First-principles data

## added Sb atom in a-SiBCN (8% H), net charge -1, mean of per-cell minimum-energy sites
r²SCAN results
remark: this method missed its lab check; the glass is a bond-switching model; the guest binds to a flaw of the glass in some cells; charge or spin leaves the guest in some cells; an electronic state is unsure
shortest interatomic distance from Sb: 2.17 Å